When InTaO₄ (indium orthotantalate) (space group C2/m) is calculated with DFT-PBEsol (remark: doubtful: two programs disagree under PBEsol), the extinction coefficient at 193 nm is 1.350. We ran DFT-r2SCAN on InGaTe₃ (space group Cmc2₁) (remark: doubtful) and found that its extinction coefficient at 193 nm is 2.298.